First-principles data

monoclinic AgNiS4 (P2/c), neutral sulfur on the nickel site, 24-atom supercell, referenced to the pure elements by r2SCAN → energy of formation 1.92 eV
Bi2Sb2Te3 (R-3m), neutral Sb vacancy, 28-atom cell by r2SCAN → average outward displacement of the defect's nearest neighbors 0.033 angstrom, largest displacement of a host atom 0.292 angstrom
tetragonal aluminum sulfide (Al2S3) (I41md) by PBEsol → compression modulus 31 GPa
Rb2NaMnF6, (100) film, about 12 Å thick, with Br for the outermost F by r2SCAN → mean density of states in a window of roughly ±0.2 eV centred on EF 0.071 states/eV per atom, spin polarization near the Fermi level 62.63 %, maximum spin magnetic moment on a single atom 4.137 μB